DFT results

According to GGA-PBEsol, a neutral Al vacancy (site 1 of 2) in Al2TaNbO8 (space group C2) (24-atom cell, from the pure elements) has a ΔE_f of 11.93 eV.